Zn$_{3}$Cd$_{3}$S$_{2}$Se$_{4}$ [P3m1, #156], +0.8% uniaxial strain along [1-100]
functional: HSE
volume: 25 Å³ per atom